r2SCAN meta-GGA gives ordered AgIn0.25Ga0.75 (Imm2) a plasma frequency of 6.75 eV, a Fermi-surface rms average of vF of 9.88 ×10⁵ m/s, a product of resistivity and mean free path of 11.3 ×10⁻¹⁶ Ω m², an ωp,min of 5.57 eV, a largest intraband plasma frequency of 7.51 eV and a resistivity scaling figure of merit ρλ for the best axis of 9.17 ×10⁻¹⁶ Ω m². r2SCAN+rVV10 gives BaAu6Bi2 (Immm) a plasma frequency of 4.10 eV, a Fermi-surface rms average of vF of 6.57 ×10⁵ m/s, a product of resistivity and mean free path of 20.7 ×10⁻¹⁶ Ω m², an ωp,min of 3.30 eV, a largest intraband plasma frequency of 4.90 eV and a resistivity scaling figure of merit ρλ for the best axis of 15.9 ×10⁻¹⁶ Ω m². r2SCAN meta-GGA predicts that LaYCuAg (P4mm) has a plasma frequency of 4.56 eV, a Fermi-surface rms average of vF of 5.17 ×10⁵ m/s, a product of resistivity and mean free path of 12.8 ×10⁻¹⁶ Ω m², an ωp,min of 3.80 eV, a largest intraband plasma frequency of 4.89 eV and a resistivity scaling figure of merit ρλ for the best axis of 11.2 ×10⁻¹⁶ Ω m². r2SCAN+rVV10 gives Bi4ThAc2La (P2/m) a plasma frequency of 2.98 eV, a Fermi-surface rms average of vF of 6.37 ×10⁵ m/s, a product of resistivity and mean free path of 35.4 ×10⁻¹⁶ Ω m², an ωp,min of 2.93 eV, a largest intraband plasma frequency of 3.01 eV and a resistivity scaling figure of merit ρλ for the best axis of 34.5 ×10⁻¹⁶ Ω m². r2SCAN meta-GGA gives Pt6NiZr (C2/m) a plasma frequency of 3.23 eV, a Fermi-surface rms average of vF of 2.70 ×10⁵ m/s, a product of resistivity and mean free path of 14.7 ×10⁻¹⁶ Ω m², an ωp,min of 2.97 eV, a largest intraband plasma frequency of 3.40 eV and a resistivity scaling figure of merit ρλ for the best axis of 13.3 ×10⁻¹⁶ Ω m². r2SCAN meta-GGA predicts that WTa4Hf (C2/m) has a plasma frequency of 6.01 eV, a Fermi-surface rms average of vF of 4.63 ×10⁵ m/s, a product of resistivity and mean free path of 6.71 ×10⁻¹⁶ Ω m², an ωp,min of 5.12 eV, a largest intraband plasma frequency of 7.11 eV and a resistivity scaling figure of merit ρλ for the best axis of 4.77 ×10⁻¹⁶ Ω m². r2SCAN meta-GGA predicts that Mg2WPt9 (P4/mmm) has a plasma frequency of 3.36 eV, a Fermi-surface rms average of vF of 3.34 ×10⁵ m/s, a product of resistivity and mean free path of 16.4 ×10⁻¹⁶ Ω m², an ωp,min of 2.36 eV, a largest intraband plasma frequency of 3.76 eV and a resistivity scaling figure of merit ρλ for the best axis of 13.4 ×10⁻¹⁶ Ω m². r2SCAN meta-GGA predicts that Sc4ZnAl3 (R-3m) has a plasma frequency of 3.48 eV, a Fermi-surface rms average of vF of 4.52 ×10⁵ m/s, a product of resistivity and mean free path of 19.8 ×10⁻¹⁶ Ω m², an ωp,min of 3.42 eV, a largest intraband plasma frequency of 3.51 eV and a resistivity scaling figure of merit ρλ for the best axis of 19.4 ×10⁻¹⁶ Ω m². r2SCAN meta-GGA gives Au3Cu4 (I4/mmm) a plasma frequency of 7.78 eV, a Fermi-surface rms average of vF of 10.7 ×10⁵ m/s, a product of resistivity and mean free path of 8.92 ×10⁻¹⁶ Ω m², an ωp,min of 7.48 eV, a largest intraband plasma frequency of 7.92 eV and a resistivity scaling figure of merit ρλ for the best axis of 8.52 ×10⁻¹⁶ Ω m². r2SCAN meta-GGA gives Ce4Sn3Si (Pm) a plasma frequency of 0.75 eV, a Fermi-surface rms average of vF of 1.60 ×10⁵ m/s, a product of resistivity and mean free path of 154 ×10⁻¹⁶ Ω m², an ωp,min of 0.61 eV, a largest intraband plasma frequency of 0.87 eV and a resistivity scaling figure of merit ρλ for the best axis of 119 ×10⁻¹⁶ Ω m². r2SCAN meta-GGA predicts that Zn2Ag3Ba (Cmcm) has a plasma frequency of 3.87 eV, a Fermi-surface rms average of vF of 5.48 ×10⁵ m/s, a product of resistivity and mean free path of 19.5 ×10⁻¹⁶ Ω m², an ωp,min of 2.78 eV, a largest intraband plasma frequency of 4.35 eV and a resistivity scaling figure of merit ρλ for the best axis of 15.6 ×10⁻¹⁶ Ω m². r2SCAN meta-GGA gives PtNiW (Imm2) a plasma frequency of 5.36 eV, a Fermi-surface rms average of vF of 5.26 ×10⁵ m/s, a product of resistivity and mean free path of 9.74 ×10⁻¹⁶ Ω m², an ωp,min of 3.52 eV, a largest intraband plasma frequency of 7.02 eV and a resistivity scaling figure of merit ρλ for the best axis of 6.01 ×10⁻¹⁶ Ω m². r2SCAN meta-GGA gives BiGa2Ca (P4/mmm) a plasma frequency of 6.60 eV, a Fermi-surface rms average of vF of 9.17 ×10⁵ m/s, a product of resistivity and mean free path of 11.1 ×10⁻¹⁶ Ω m², an ωp,min of 6.42 eV, a largest intraband plasma frequency of 6.96 eV and a resistivity scaling figure of merit ρλ for the best axis of 9.99 ×10⁻¹⁶ Ω m². r2SCAN meta-GGA gives Al2ZnRh4Ni (P4/mmm) a plasma frequency of 4.43 eV, a Fermi-surface rms average of vF of 5.31 ×10⁵ m/s, a product of resistivity and mean free path of 17.7 ×10⁻¹⁶ Ω m², an ωp,min of 4.36 eV, a largest intraband plasma frequency of 4.47 eV and a resistivity scaling figure of merit ρλ for the best axis of 17.2 ×10⁻¹⁶ Ω m². r2SCAN+rVV10 predicts that GaIrBa2N (P4/mmm) has a plasma frequency of 3.36 eV, a Fermi-surface rms average of vF of 4.94 ×10⁵ m/s, a product of resistivity and mean free path of 23.0 ×10⁻¹⁶ Ω m², an ωp,min of 2.99 eV, a largest intraband plasma frequency of 4.00 eV and a resistivity scaling figure of merit ρλ for the best axis of 16.7 ×10⁻¹⁶ Ω m². r2SCAN meta-GGA predicts that CaCu5-type SrCu5 (P6/mmm) has a plasma frequency of 5.88 eV, a Fermi-surface rms average of vF of 6.71 ×10⁵ m/s, a product of resistivity and mean free path of 11.0 ×10⁻¹⁶ Ω m², an ωp,min of 4.94 eV, a largest intraband plasma frequency of 7.42 eV and a resistivity scaling figure of merit ρλ for the best axis of 7.29 ×10⁻¹⁶ Ω m². r2SCAN meta-GGA predicts that Al3Au6Ca2 (R-3c) has a plasma frequency of 3.54 eV, a Fermi-surface rms average of vF of 5.23 ×10⁵ m/s, a product of resistivity and mean free path of 22.4 ×10⁻¹⁶ Ω m², an ωp,min of 3.54 eV, a largest intraband plasma frequency of 3.55 eV and a resistivity scaling figure of merit ρλ for the best axis of 22.2 ×10⁻¹⁶ Ω m². r2SCAN meta-GGA predicts that SnCuHf (P6_3mc) has a plasma frequency of 3.38 eV, a Fermi-surface rms average of vF of 5.00 ×10⁵ m/s, a product of resistivity and mean free path of 23.0 ×10⁻¹⁶ Ω m², an ωp,min of 2.31 eV, a largest intraband plasma frequency of 4.85 eV and a resistivity scaling figure of merit ρλ for the best axis of 12.0 ×10⁻¹⁶ Ω m². r2SCAN meta-GGA predicts that Zn7Ni3 (C2/m) has a plasma frequency of 6.59 eV, a Fermi-surface rms average of vF of 7.39 ×10⁵ m/s, a product of resistivity and mean free path of 8.70 ×10⁻¹⁶ Ω m², an ωp,min of 6.03 eV, a largest intraband plasma frequency of 6.95 eV and a resistivity scaling figure of merit ρλ for the best axis of 8.05 ×10⁻¹⁶ Ω m². r2SCAN meta-GGA predicts that CoAuSe2 (R-3m) has a plasma frequency of 0.38 eV, a Fermi-surface rms average of vF of 1.75 ×10⁵ m/s, a product of resistivity and mean free path of 646 ×10⁻¹⁶ Ω m², an ωp,min of 0.35 eV, a largest intraband plasma frequency of 0.43 eV and a resistivity scaling figure of merit ρλ for the best axis of 529 ×10⁻¹⁶ Ω m². r2SCAN meta-GGA gives InRh2Si (P4/mmm) a plasma frequency of 5.27 eV, a Fermi-surface rms average of vF of 7.40 ×10⁵ m/s, a product of resistivity and mean free path of 15.1 ×10⁻¹⁶ Ω m², an ωp,min of 4.87 eV, a largest intraband plasma frequency of 5.98 eV and a resistivity scaling figure of merit ρλ for the best axis of 12.4 ×10⁻¹⁶ Ω m². r2SCAN meta-GGA gives In2Pd4Ba (I4/mcm) a plasma frequency of 3.95 eV, a Fermi-surface rms average of vF of 4.85 ×10⁵ m/s, a product of resistivity and mean free path of 16.5 ×10⁻¹⁶ Ω m², an ωp,min of 3.59 eV, a largest intraband plasma frequency of 4.57 eV and a resistivity scaling figure of merit ρλ for the best axis of 12.2 ×10⁻¹⁶ Ω m². r2SCAN meta-GGA gives Ga4Cu4Sc3 (Immm) a plasma frequency of 3.85 eV, a Fermi-surface rms average of vF of 3.68 ×10⁵ m/s, a product of resistivity and mean free path of 13.4 ×10⁻¹⁶ Ω m², an ωp,min of 3.59 eV, a largest intraband plasma frequency of 4.14 eV and a resistivity scaling figure of merit ρλ for the best axis of 12.0 ×10⁻¹⁶ Ω m². r2SCAN meta-GGA predicts that Au6RhBa12 (R-3) has a plasma frequency of 1.47 eV, a Fermi-surface rms average of vF of 2.38 ×10⁵ m/s, a product of resistivity and mean free path of 58.4 ×10⁻¹⁶ Ω m², an ωp,min of 1.35 eV, a largest intraband plasma frequency of 1.68 eV and a resistivity scaling figure of merit ρλ for the best axis of 46.7 ×10⁻¹⁶ Ω m². r2SCAN meta-GGA gives Au7Ba2Sb (P-4m2) a plasma frequency of 3.68 eV, a Fermi-surface rms average of vF of 6.48 ×10⁵ m/s, a product of resistivity and mean free path of 25.1 ×10⁻¹⁶ Ω m², an ωp,min of 2.10 eV, a largest intraband plasma frequency of 4.25 eV and a resistivity scaling figure of merit ρλ for the best axis of 19.3 ×10⁻¹⁶ Ω m². r2SCAN meta-GGA predicts that MnAu5 (P4/mmm) has a plasma frequency of 7.28 eV, a Fermi-surface rms average of vF of 10.7 ×10⁵ m/s, a product of resistivity and mean free path of 10.5 ×10⁻¹⁶ Ω m², an ωp,min of 7.11 eV, a largest intraband plasma frequency of 7.60 eV and a resistivity scaling figure of merit ρλ for the best axis of 10.4 ×10⁻¹⁶ Ω m². r2SCAN+rVV10 predicts that Bi4Cd2YbSr (I4mm) has a plasma frequency of 3.44 eV, a Fermi-surface rms average of vF of 5.78 ×10⁵ m/s, a product of resistivity and mean free path of 31.0 ×10⁻¹⁶ Ω m², an ωp,min of 1.05 eV, a largest intraband plasma frequency of 4.15 eV and a resistivity scaling figure of merit ρλ for the best axis of 23.1 ×10⁻¹⁶ Ω m². r2SCAN meta-GGA gives In3NiY2 (Pmm2) a plasma frequency of 4.06 eV, a Fermi-surface rms average of vF of 5.13 ×10⁵ m/s, a product of resistivity and mean free path of 16.4 ×10⁻¹⁶ Ω m², an ωp,min of 2.57 eV, a largest intraband plasma frequency of 5.60 eV and a resistivity scaling figure of merit ρλ for the best axis of 9.00 ×10⁻¹⁶ Ω m². r2SCAN meta-GGA gives GaAu3Pd6 (P2_1/m) a plasma frequency of 4.14 eV, a Fermi-surface rms average of vF of 4.25 ×10⁵ m/s, a product of resistivity and mean free path of 14.6 ×10⁻¹⁶ Ω m², an ωp,min of 3.86 eV, a largest intraband plasma frequency of 4.46 eV and a resistivity scaling figure of merit ρλ for the best axis of 13.2 ×10⁻¹⁶ Ω m². r2SCAN meta-GGA predicts that Ir3Ga4 (R-3m) has a plasma frequency of 5.32 eV, a Fermi-surface rms average of vF of 6.06 ×10⁵ m/s, a product of resistivity and mean free path of 11.6 ×10⁻¹⁶ Ω m², an ωp,min of 3.84 eV, a largest intraband plasma frequency of 5.93 eV and a resistivity scaling figure of merit ρλ for the best axis of 9.28 ×10⁻¹⁶ Ω m². r2SCAN meta-GGA predicts that Pd2NiMg3 (P4/mmm) has a plasma frequency of 6.38 eV, a Fermi-surface rms average of vF of 8.00 ×10⁵ m/s, a product of resistivity and mean free path of 10.5 ×10⁻¹⁶ Ω m², an ωp,min of 5.86 eV, a largest intraband plasma frequency of 7.29 eV and a resistivity scaling figure of merit ρλ for the best axis of 8.56 ×10⁻¹⁶ Ω m². r2SCAN meta-GGA gives PuGa4 (Imma) a plasma frequency of 2.27 eV, a Fermi-surface rms average of vF of 2.85 ×10⁵ m/s, a product of resistivity and mean free path of 30.7 ×10⁻¹⁶ Ω m², an ωp,min of 1.91 eV, a largest intraband plasma frequency of 2.62 eV and a resistivity scaling figure of merit ρλ for the best axis of 23.7 ×10⁻¹⁶ Ω m².